DFT results

K₂TiO₃ (space group No. 63), vacancy on the O sublattice, Wyckoff 8e, fractional coordinates (0.37, 0, 0), defect formation energy minimized over allowed chemical potentials; r²SCAN with HSE06 band edges (remark: further charges may be stable); formation energy (charge +2, Fermi level at VBM): -5.48 eV; formation energy (charge +1, Fermi level at VBM): -2.66 eV; formation energy (charge 0, Fermi level at VBM): 1.00 eV
Ba₆SrZr(BO₃)₆ (space group No. 148), Be replacing B, optimal growth conditions for forming the defect; r²SCAN with HSE06 band edges; formation energy (charge +1, Fermi level at VBM): 0.77 eV; formation energy (charge 0, Fermi level at VBM): 1.91 eV; formation energy (charge -1, Fermi level at VBM): 3.27 eV
MgHgZn₂S₄ (space group No. 121), vacancy on the Zn sublattice, optimal growth conditions for forming the defect; r²SCAN with HSE06 band edges (remark: further charges may be stable); formation energy (charge +4, Fermi level at VBM): 0.96 eV; formation energy (charge +3, Fermi level at VBM): 0.88 eV; formation energy (charge +2, Fermi level at VBM): 0.93 eV; formation energy (charge 0, Fermi level at VBM): 2.34 eV; formation energy (charge -1, Fermi level at VBM): 3.25 eV; formation energy (charge -2, Fermi level at VBM): 4.45 eV
CdSiP2 (space group I-42d), P vacancy, in the growth that favours it most; r²SCAN with HSE06 band edges (remark: further charges may be stable); formation energy (charge -3, Fermi level at VBM): 8.18 eV